DFT results

Compound; Space group; Functional; Remark; Excess enthalpy over a mechanical mixture of Pmn21 Ni₄GeSi and Pmn21 Ru₄GeSi [meV/atom]
GeNi₃RuSi; No. 31; DFT (PBE); doubtful: it includes the strain energy of another functional's geometry; -23.93